Computed values

Na4Al3Ge3O12Cl in P-43n
functional: r²SCAN
Al quadrupolar coupling magnitude: 0.316 MHz
highest NQR transition frequency for Al: 0.095 MHz
V<sub>zz</sub>(Ge): 0.25 ×10²¹ V/m²
EFG asymmetry parameter η at the Ge site: 0.00
Ge quadrupolar coupling magnitude: 1.17 MHz
highest NQR transition frequency for Ge: 0.195 MHz

tetragonal Rb<sub>2</sub>SeI<sub>4</sub> in I4/mmm
functional: r2SCAN+rVV10
E<sub>f</sub>: -0.96 eV per atom

orthorhombic MgPt<sub>2</sub>Sn<sub>2</sub> in Pmmn
functional: r²SCAN
imaginary part of the interband dielectric function at 3 eV: 10
imaginary part of the interband dielectric function at 5 eV: 7.5

Ba2Rh4Si5 in Cmcm
functional: r²SCAN
imaginary part of the interband dielectric function at 0.5 eV: 24
imaginary part of the interband dielectric function at 0.75 eV: 21
imaginary part of the interband dielectric function at 1 eV: 21
imaginary part of the interband dielectric function at 1.25 eV: 21
imaginary part of the interband dielectric function at 1.5 eV: 20
imaginary part of the interband dielectric function at 2 eV: 19

rhombohedral Ba<sub>3</sub>GdTiS<sub>6</sub> in R-3c
functional: r2SCAN+rVV10
minimum Ti–S interatomic distance: 2.52 Å
minimum Gd–S interatomic distance: 2.76 Å
minimum Ba–S interatomic distance: 3.15 Å

triclinic C<sub>21</sub>H<sub>28</sub>N<sub>2</sub>O<sub>6</sub> in P1
functional: r2SCAN+rVV10
E<sub>hull</sub>: 205 meV/atom
cohesive energy per atom: 4.70 eV per atom
mass density: 1.39 g/cm³

monoclinic Sn<sub>6</sub>Se<sub>5</sub>S in C2/m
functional: r2SCAN+rVV10
Fermi-level density of states: 0.002 per eV per atom

Ti3SiC in Cmcm
functional: r²SCAN
resistivity–mean free path product along the worst axis: 25.9 ×10⁻¹⁶ Ω m²

orthorhombic Nb<sub>2</sub>BeB in Amm2
functional: r²SCAN
minimum Be–B interatomic distance: 2.00 Å
minimum Nb–B interatomic distance: 2.45 Å
minimum Nb–Be interatomic distance: 2.46 Å

monoclinic Rb<sub>2</sub>MoI<sub>2</sub>Br<sub>4</sub> in C2/m
functional: r2SCAN+U+rVV10
ΔE to next VB (same spin): 0.00 eV

Cs3Ac(PO4)2 in P21/m
functional: r²SCAN
E<sub>f</sub>: -2.80 eV per atom

Na6O(AsO4)I in F-43m
functional: HSE
calculated band gap E<sub>g</sub>: 3.63 eV